Crystal  Symmetry  Case  Method  Result  experimental value
SrSnSO6  P312  -  HSE06+BSE  binding energy of the lowest direct exciton 0.858 eV; refractive index at 589 nm with excitons 1.855  -
NaF2H  P63/mmc  -  QSGW+BSE  binding energy of the lowest direct exciton 2.545 eV; energy of the lowest bright exciton 11.49 eV; refractive index at 589 nm with excitons 1.263  NaF2H (R-3m): refractive index = 1.331 (at 589 nm, greatest principal value)
BaBi2Al2O7  R32  -  HSE06+BSE  binding energy of the lowest direct exciton 0.761 eV; energy of the lowest bright exciton 3.919 eV; refractive index at 589 nm with excitons 2.022  -
ZrGeO4 (zirconium germanate)  C2221  fixed TiGeO4 cell  HSE06+BSE  binding energy of the lowest direct exciton 1.339 eV; energy of the lowest bright exciton 5.120 eV; refractive index at 589 nm with excitons 1.752  -
MgY2F8  C2/m  +3% [010] uniaxial strain  HSE06+BSE  binding energy of the lowest direct exciton 2.293 eV; energy of the lowest bright exciton 7.533 eV; refractive index at 589 nm with excitons 1.583  -
LiNbO3-type zinc metatitanate  -  -3% [0001] uniaxial strain  HSE06+BSE  binding energy of the lowest direct exciton 0.467 eV; energy of the lowest bright exciton 4.234 eV; refractive index at 589 nm with excitons 2.467  -
Sr2Ag2AsPO8  Amm2  +1% [010] uniaxial strain  HSE06+BSE  binding energy of the lowest direct exciton 0.881 eV; refractive index at 589 nm with excitons 1.864  -
SrAs2O6  C2/m  -  HSE06+BSE  binding energy of the lowest direct exciton 0.770 eV; energy of the lowest bright exciton 3.783 eV; refractive index at 589 nm with excitons 1.947  -
RbCaAuS2  Cmme  -  HSE06+BSE  binding energy of the lowest direct exciton 0.788 eV; energy of the lowest bright exciton 2.978 eV; refractive index at 589 nm with excitons 2.309  -
BaGeF6 (barium hexafluorogermanate)  R-3m  -  HSE06+BSE  binding energy of the lowest direct exciton 2.265 eV; energy of the lowest bright exciton 7.076 eV; refractive index at 589 nm with excitons 1.562  -
Ba2SrSeO6  Fm-3m  on the lattice of Ba2CaSeO6  G0W0+BSE  binding energy of the lowest direct exciton 1.105 eV; refractive index at 589 nm with excitons 1.953  -
SiO2 (silica)  I41/amd  fixed GeO2 cell  HSE06+BSE  binding energy of the lowest direct exciton 0.522 eV; refractive index at 589 nm with excitons 1.841  unstrained SiO2 (amorphous): refractive index = 1.458 (fibre core); unstrained SiO2 (α-quartz, P3121): exciton binding energy = 0.6 eV (single crystal, approximate, absorption edge minus first exciton peak)